Calculated properties

- ErPdIn (P-62m): r2SCAN real dielectric function ε1(633 nm) -0.77
- Cu7Ag (Cmmm, No. 65): r2SCAN absorptive part ε2 of the complex permittivity for 633 nm light 7.8
- Fe12CoGe3 (Pm-3m, No. 221): r2SCAN real dielectric function ε1(633 nm) -0.68
- CaIr3Si2 (Imma, No. 74): r2SCAN real dielectric function ε1(633 nm) -0.47
- Ta3WB4 (Amm2, No. 38): r2SCAN real dielectric function ε1(633 nm) -1.2
- Zr4InN (P2/m, No. 10): r2SCAN real dielectric function ε1(633 nm) -0.58
- τ-boride Zr2Co21B6: r2SCAN real dielectric function ε1(633 nm) 2.4
- CePuPBr2 (P3m1, No. 156): r2SCAN+rVV10 real dielectric function ε1(633 nm) 3.8, absorptive part ε2 of the complex permittivity for 633 nm light 2.3
- Pt2Si3 (P6_3/mmc, No. 194): r2SCAN real dielectric function ε1(633 nm) -0.29
- MgNi6In5 (Immm, No. 71): r2SCAN real dielectric function ε1(633 nm) 0.89
- Fe4Co5 (I4/mmm): r2SCAN real dielectric function ε1(633 nm) -2.7
- MnPt5Si (P4/mmm, No. 123): r2SCAN real dielectric function ε1(633 nm) -0.25
- Co3GaAl2 (P4/mmm, No. 123): r2SCAN real dielectric function ε1(633 nm) 1.9
- Sr3Ta4O12 (Im-3): r2SCAN real dielectric function ε1(633 nm) 0.07, absorptive part ε2 of the complex permittivity for 633 nm light 0.23
- BiIn3Te4 (Immm, No. 71): r2SCAN+rVV10 real dielectric function ε1(633 nm) 1.7
- Pt12Si5 (I4/m, No. 87): r2SCAN real dielectric function ε1(633 nm) -0.14
- Co4Ga3Al (P4/mmm, No. 123): r2SCAN real dielectric function ε1(633 nm) 1.7